When Rb2AlH5 [P4/mmm, tetragonal] is calculated with r2SCAN, the DOS effective mass md* of the conduction band is 0.83 m_0, the effective conduction band density of states (300 K) is 1.9e+19 per cm³, the splitting between the lowest and second-lowest conduction bands is 2.04 eV, the mh* is 1.1 m_0, the density of states effective mass of holes is 1.1 m_0 and the VB effective density of states at room temperature is 2.8e+19 per cm³.

We ran r2SCAN on HfTa2B6 [P6/mmm] and found that its E_f is -0.81 eV/atom.

When Sc2Cu2Bi [P4/mbm] is calculated with r2SCAN, the occupation n_3d per Sc atom is 1.9, the band center ε_3d − EF of occupied Sc states is -1.82 eV, the occupation n_3d per Cu atom is 9.7, the band center ε_3d − EF of occupied Cu states is -3.43 eV, the occupation n_6s per Bi atom is 1.7 and the band center ε_6s − EF of occupied Bi states is -11.63 eV.

When MnPdCu2 [P4/mmm] is calculated with r2SCAN, the mean Bader effective charge QB of Mn is 0.81 e, the mean Bader effective charge QB of Pd is -0.64 e and the mean Bader effective charge QB of Cu is -0.08 e.

When NiSe2Br [C2/m, monoclinic] is calculated with r²SCAN+rVV10, the modulus of the bromine nuclear quadrupole coupling e²Qq/h is 305 MHz and the highest-frequency Br NQR line is 155 MHz.

We ran r2SCAN on YCoRu2C [P4/mmm] and found that its average volume per atom is 13.6 Å3/atom.

When La2Pt2Ge [Immm, orthorhombic] is calculated with r2SCAN, the bare Drude plasma energy is 3.11 eV, the lowest principal unscreened plasma frequency is 2.61 eV, the lowest bulk plasmon energy is 12.41 eV, the solar absorptivity of the opaque material is 47 %, the visible transmittance T_vis at a film thickness of 10 nm is 24 % and the width of the hyperbolic frequency range is 0.00 eV.

We ran HSE06 on Cs2PdAuO4 [Amm2] and found that its calculated energy gap is 1.21 eV.

When ScHfAs2 [I41/amd, tetragonal] is calculated with r2SCAN, the CIE 1976 lightness is 66, the a* (CIELAB colour) is -1, the CIE 1976 b* coordinate is -3 and the C* is 3.

We ran r²SCAN+rVV10 on La3PS2 [Immm] and found that its optical reflectivity R at 450 nm is 23 %, its optical reflectivity R at 550 nm is 13 %, its optical reflectivity R at 633 nm is 6 % and its optical reflectivity R at 650 nm is 6 %.

When Bi4GeTe6S [P-3m1, trigonal] is calculated with r²SCAN+rVV10, the C11 is 79.0 GPa, the C12 is 19.5 GPa, the C13 is 19.3 GPa, the C33 is 36.2 GPa, the C44 is 19.7 GPa and the C14 is 9.9 GPa.

We ran r2SCAN on TaNb6Pt [Amm2, orthorhombic] and found that its occupation n_5d per Ta atom is 3.9, its band center ε_5d − EF of occupied Ta states is -2.01 eV, its occupation n_4d per Nb atom is 4.3, its band center ε_4d − EF of occupied Nb states is -1.85 eV, its occupation n_5d per Pt atom is 8.7 and its band center ε_5d − EF of occupied Pt states is -4.38 eV.